Simulation summary

LAK gives beta-YAl3 (R-3m) (r2SCAN structure) a resistivity–mean free path product for transport along a, constant-λ approximation of 20.1 ×10⁻¹⁶ Ω m², a product of bulk resistivity and electron mean free path for current along c, with constant mean free path of 17.9 ×10⁻¹⁶ Ω m² and a resistivity-mean free path product ρλ in the constant-λ approximation (from the orientationally averaged conductivity) of 19.3 ×10⁻¹⁶ Ω m².
DFT-r2SCAN gives D023 Al3Zr (I4/mmm) (D023 structure) (remark: not checked against measurements) a resistivity–mean free path product for transport along a, constant-λ approximation of 16.3 ×10⁻¹⁶ Ω m², a product of bulk resistivity and electron mean free path for current along c, with constant mean free path of 30.3 ×10⁻¹⁶ Ω m² and an orientation-averaged ρ₀λ figure of merit in the constant-mean-free-path approximation of 19.2 ×10⁻¹⁶ Ω m².
DFT-r2SCAN gives Al2 Ni1 Sc1 (Cmcm) (remark: not checked against measurements) a resistivity–mean free path product for transport along a, constant-λ approximation of 11.7 ×10⁻¹⁶ Ω m², a resistivity–mean free path product for transport along b, constant-λ approximation of 16.3 ×10⁻¹⁶ Ω m², a product of bulk resistivity and electron mean free path for current along c, with constant mean free path of 24.2 ×10⁻¹⁶ Ω m² and an orientation-averaged ρ₀λ figure of merit in the constant-mean-free-path approximation of 15.9 ×10⁻¹⁶ Ω m².
DFT-r2SCAN gives P1 Pd5 Tl1 (P4/mmm) (cell and coordinates from the r²SCAN meta-GGA) a resistivity–mean free path product for transport along a, constant-λ approximation of 40.4 ×10⁻¹⁶ Ω m², a product of bulk resistivity and electron mean free path for current along c, with constant mean free path of 23.4 ×10⁻¹⁶ Ω m² and a resistivity-mean free path product ρλ in the constant-λ approximation (from the orientationally averaged conductivity) of 32.5 ×10⁻¹⁶ Ω m².
DFT-HSE06 gives AlB2-type tantalum diboride (P6/mmm) (remark: not checked against measurements) a resistivity–mean free path product for transport along a, constant-λ approximation of 5.83 ×10⁻¹⁶ Ω m², a product of bulk resistivity and electron mean free path for current along c, with constant mean free path of 5.61 ×10⁻¹⁶ Ω m² and an orientation-averaged ρ₀λ figure of merit in the constant-mean-free-path approximation of 5.75 ×10⁻¹⁶ Ω m².
r2SCAN + SOC gives Ba1 Si2 Zn2 (I4/mmm) (cell and coordinates from the r²SCAN meta-GGA) a resistivity–mean free path product for transport along a, constant-λ approximation of 25.5 ×10⁻¹⁶ Ω m², a product of bulk resistivity and electron mean free path for current along c, with constant mean free path of 38.9 ×10⁻¹⁶ Ω m² and a resistivity-mean free path product ρλ in the constant-λ approximation (from the orientationally averaged conductivity) of 28.8 ×10⁻¹⁶ Ω m².
DFT-PBEsol predicts that L12 NbRu3 (Pm-3m) (remark: not checked against measurements) has a resistivity–mean free path product, constant-λ approximation of 4.78 ×10⁻¹⁶ Ω m².
r2SCAN + SOC predicts that Hg2 Sr1 (P6/mmm) (cell and coordinates from the r²SCAN meta-GGA) (remark: the lattice has imaginary phonons at 295 K in one or more functionals) has a resistivity–mean free path product for transport along a, constant-λ approximation of 18.3 ×10⁻¹⁶ Ω m², a product of bulk resistivity and electron mean free path for current along c, with constant mean free path of 17.7 ×10⁻¹⁶ Ω m² and a resistivity-mean free path product ρλ in the constant-λ approximation (from the orientationally averaged conductivity) of 18.1 ×10⁻¹⁶ Ω m².
DFT-r2SCAN predicts that CaNiGa2 (Cmcm) (r2SCAN structure, axes a < c < b) has a resistivity–mean free path product for transport along a, constant-λ approximation of 12.0 ×10⁻¹⁶ Ω m², a resistivity–mean free path product for transport along b, constant-λ approximation of 18.9 ×10⁻¹⁶ Ω m², a product of bulk resistivity and electron mean free path for current along c, with constant mean free path of 10.1 ×10⁻¹⁶ Ω m² and a resistivity-mean free path product ρλ in the constant-λ approximation (from the orientationally averaged conductivity) of 12.8 ×10⁻¹⁶ Ω m².
DFT-r2SCAN gives NiAs-type PtPb (cell and coordinates from the r²SCAN meta-GGA) a resistivity–mean free path product for transport along a, constant-λ approximation of 8.68 ×10⁻¹⁶ Ω m², a product of bulk resistivity and electron mean free path for current along c, with constant mean free path of 15.8 ×10⁻¹⁶ Ω m² and a resistivity-mean free path product ρλ in the constant-λ approximation (from the orientationally averaged conductivity) of 10.2 ×10⁻¹⁶ Ω m².
DFT-r2SCAN predicts that Ca1 Co1 Si1 (P4/nmm) (cell and coordinates from the r²SCAN meta-GGA) (remark: without dispersion, so weakly bound layers or chains may lie too far apart) has a resistivity–mean free path product for transport along a, constant-λ approximation of 18.2 ×10⁻¹⁶ Ω m², a product of bulk resistivity and electron mean free path for current along c, with constant mean free path of 14.1 ×10⁻¹⁶ Ω m² and a resistivity-mean free path product ρλ in the constant-λ approximation (from the orientationally averaged conductivity) of 16.6 ×10⁻¹⁶ Ω m².
DFT-PBEsol gives zirconium tin carbide MAX phase (cell and coordinates from the r²SCAN meta-GGA) a resistivity–mean free path product for transport along a, constant-λ approximation of 12.8 ×10⁻¹⁶ Ω m², a product of bulk resistivity and electron mean free path for current along c, with constant mean free path of 22.5 ×10⁻¹⁶ Ω m² and a resistivity-mean free path product ρλ in the constant-λ approximation (from the orientationally averaged conductivity) of 15.0 ×10⁻¹⁶ Ω m².
r2SCAN (VASP) gives fcc copper (remark: not checked against measurements) a resistivity–mean free path product, constant-λ approximation of 6.57 ×10⁻¹⁶ Ω m².
DFT-PBEsol predicts that NbPd2 (Immm) (remark: not checked against measurements) has a resistivity–mean free path product for transport along a, constant-λ approximation of 5.80 ×10⁻¹⁶ Ω m², a resistivity–mean free path product for transport along b, constant-λ approximation of 7.72 ×10⁻¹⁶ Ω m², a product of bulk resistivity and electron mean free path for current along c, with constant mean free path of 15.6 ×10⁻¹⁶ Ω m² and an orientation-averaged ρ₀λ figure of merit in the constant-mean-free-path approximation of 8.20 ×10⁻¹⁶ Ω m².
DFT-HSE06 gives O1 Ti6 (P-31c) (cell and coordinates from the r²SCAN meta-GGA) a resistivity–mean free path product for transport along a, constant-λ approximation of 25.7 ×10⁻¹⁶ Ω m², a product of bulk resistivity and electron mean free path for current along c, with constant mean free path of 24.2 ×10⁻¹⁶ Ω m² and a resistivity-mean free path product ρλ in the constant-λ approximation (from the orientationally averaged conductivity) of 25.2 ×10⁻¹⁶ Ω m².
r2SCAN + SOC predicts that Pt1 Si1 Ti1 (Pnma) (r2SCAN-optimized geometry with lattice parameters b < a < c) has a resistivity–mean free path product for transport along a, constant-λ approximation of 142 ×10⁻¹⁶ Ω m², a resistivity–mean free path product for transport along b, constant-λ approximation of 88.7 ×10⁻¹⁶ Ω m², a product of bulk resistivity and electron mean free path for current along c, with constant mean free path of 109 ×10⁻¹⁶ Ω m² and a resistivity-mean free path product ρλ in the constant-λ approximation (from the orientationally averaged conductivity) of 109 ×10⁻¹⁶ Ω m².
r2SCAN + SOC gives As1 Sb3 Zr5 (P6_3/mcm) (cell and coordinates from the r²SCAN meta-GGA) a resistivity–mean free path product for transport along a, constant-λ approximation of 23.8 ×10⁻¹⁶ Ω m², a product of bulk resistivity and electron mean free path for current along c, with constant mean free path of 14.0 ×10⁻¹⁶ Ω m² and a resistivity-mean free path product ρλ in the constant-λ approximation (from the orientationally averaged conductivity) of 19.3 ×10⁻¹⁶ Ω m².
LAK gives Nd2CuO4-type La2PdO4 (cell and coordinates from the r²SCAN meta-GGA) (remark: it has a gap, or nearly one, in some functional, so may be no metal) a resistivity–mean free path product for transport along a, constant-λ approximation of 40.3 ×10⁻¹⁶ Ω m², a product of bulk resistivity and electron mean free path for current along c, with constant mean free path of 8940 ×10⁻¹⁶ Ω m² and a resistivity-mean free path product ρλ in the constant-λ approximation (from the orientationally averaged conductivity) of 60.3 ×10⁻¹⁶ Ω m².
LAK predicts that NbGe2 (P6222) (r2SCAN structure) has a resistivity–mean free path product for transport along a, constant-λ approximation of 18.2 ×10⁻¹⁶ Ω m², a product of bulk resistivity and electron mean free path for current along c, with constant mean free path of 18.7 ×10⁻¹⁶ Ω m² and a resistivity-mean free path product ρλ in the constant-λ approximation (from the orientationally averaged conductivity) of 18.3 ×10⁻¹⁶ Ω m².
LAK predicts that Au2 Ba1 Sn2 (P4/nmm) (cell and coordinates from the r²SCAN meta-GGA) has a resistivity–mean free path product for transport along a, constant-λ approximation of 12.8 ×10⁻¹⁶ Ω m², a product of bulk resistivity and electron mean free path for current along c, with constant mean free path of 31.4 ×10⁻¹⁶ Ω m² and a resistivity-mean free path product ρλ in the constant-λ approximation (from the orientationally averaged conductivity) of 15.9 ×10⁻¹⁶ Ω m².
DFT-HSE06 gives Cu1 Mg2 (Fddd) (lattice parameters ordered a < b < c) (remark: not checked against measurements) a resistivity–mean free path product for transport along a, constant-λ approximation of 11.8 ×10⁻¹⁶ Ω m², a resistivity–mean free path product for transport along b, constant-λ approximation of 14.2 ×10⁻¹⁶ Ω m², a product of bulk resistivity and electron mean free path for current along c, with constant mean free path of 16.7 ×10⁻¹⁶ Ω m² and an orientation-averaged ρ₀λ figure of merit in the constant-mean-free-path approximation of 14.0 ×10⁻¹⁶ Ω m².
DFT-r2SCAN predicts that B2 RhIn (cell and coordinates from the r²SCAN meta-GGA) (remark: the lattice has imaginary phonons at 295 K in one or more functionals) has a resistivity–mean free path product, constant-λ approximation of 13.4 ×10⁻¹⁶ Ω m².
DFT-HSE06 predicts that trinickel disulphide (R32) (cell and coordinates from the r²SCAN meta-GGA) has a resistivity–mean free path product for transport along a, constant-λ approximation of 15.4 ×10⁻¹⁶ Ω m², a product of bulk resistivity and electron mean free path for current along c, with constant mean free path of 16.4 ×10⁻¹⁶ Ω m² and a resistivity-mean free path product ρλ in the constant-λ approximation (from the orientationally averaged conductivity) of 15.7 ×10⁻¹⁶ Ω m².
LAK predicts that Nb2InC MAX phase (P63/mmc) (r2SCAN structure) has a resistivity–mean free path product for transport along a, constant-λ approximation of 12.6 ×10⁻¹⁶ Ω m², a product of bulk resistivity and electron mean free path for current along c, with constant mean free path of 23.6 ×10⁻¹⁶ Ω m² and a resistivity-mean free path product ρλ in the constant-λ approximation (from the orientationally averaged conductivity) of 14.9 ×10⁻¹⁶ Ω m².
DFT-r2SCAN gives Ni4 Si1 Y1 (Cmmm) (relaxed using the r2SCAN functional, c the shortest axis and b the longest) a resistivity–mean free path product for transport along a, constant-λ approximation of 14.9 ×10⁻¹⁶ Ω m², a resistivity–mean free path product for transport along b, constant-λ approximation of 9.55 ×10⁻¹⁶ Ω m², a product of bulk resistivity and electron mean free path for current along c, with constant mean free path of 10.4 ×10⁻¹⁶ Ω m² and a resistivity-mean free path product ρλ in the constant-λ approximation (from the orientationally averaged conductivity) of 11.2 ×10⁻¹⁶ Ω m².
LAK predicts that As2 Sc3 (Pnma) (r2SCAN-optimized geometry with lattice parameters b < a < c) has a resistivity–mean free path product for transport along a, constant-λ approximation of 78.5 ×10⁻¹⁶ Ω m², a resistivity–mean free path product for transport along b, constant-λ approximation of 16.8 ×10⁻¹⁶ Ω m², a product of bulk resistivity and electron mean free path for current along c, with constant mean free path of 56.6 ×10⁻¹⁶ Ω m² and a resistivity-mean free path product ρλ in the constant-λ approximation (from the orientationally averaged conductivity) of 33.4 ×10⁻¹⁶ Ω m².
DFT-HSE06 gives L12 ZrRh3 (Pm-3m) (r2SCAN structure) a resistivity–mean free path product, constant-λ approximation of 8.03 ×10⁻¹⁶ Ω m².
DFT-PBEsol predicts that Ni1 Sn3 Sr1 (I4mm) (cell and coordinates from the r²SCAN meta-GGA) has a resistivity–mean free path product for transport along a, constant-λ approximation of 17.5 ×10⁻¹⁶ Ω m², a product of bulk resistivity and electron mean free path for current along c, with constant mean free path of 23.1 ×10⁻¹⁶ Ω m² and a resistivity-mean free path product ρλ in the constant-λ approximation (from the orientationally averaged conductivity) of 19.0 ×10⁻¹⁶ Ω m².
r2SCAN + SOC gives B2 Ru5 Ta3 (P4/mbm) (cell and coordinates from the r²SCAN meta-GGA) a resistivity–mean free path product for transport along a, constant-λ approximation of 238 ×10⁻¹⁶ Ω m², a product of bulk resistivity and electron mean free path for current along c, with constant mean free path of 15.4 ×10⁻¹⁶ Ω m² and a resistivity-mean free path product ρλ in the constant-λ approximation (from the orientationally averaged conductivity) of 40.9 ×10⁻¹⁶ Ω m².
DFT-HSE06 predicts that Li3 Pd1 (Fm-3m) (cell and coordinates from the r²SCAN meta-GGA) has a resistivity–mean free path product, constant-λ approximation of 13.3 ×10⁻¹⁶ Ω m².
r2SCAN + SOC gives As1 In1 Pt5 (P4/mmm) (cell and coordinates from the r²SCAN meta-GGA) a resistivity–mean free path product for transport along a, constant-λ approximation of 52.3 ×10⁻¹⁶ Ω m², a product of bulk resistivity and electron mean free path for current along c, with constant mean free path of 31.8 ×10⁻¹⁶ Ω m² and a resistivity-mean free path product ρλ in the constant-λ approximation (from the orientationally averaged conductivity) of 43.0 ×10⁻¹⁶ Ω m².
r2SCAN + SOC gives Ga3 Hf2 (Fdd2) (relaxed using the r2SCAN functional, c the shortest axis and b the longest) a resistivity–mean free path product for transport along a, constant-λ approximation of 22.6 ×10⁻¹⁶ Ω m², a resistivity–mean free path product for transport along b, constant-λ approximation of 25.3 ×10⁻¹⁶ Ω m², a product of bulk resistivity and electron mean free path for current along c, with constant mean free path of 13.3 ×10⁻¹⁶ Ω m² and a resistivity-mean free path product ρλ in the constant-λ approximation (from the orientationally averaged conductivity) of 18.9 ×10⁻¹⁶ Ω m².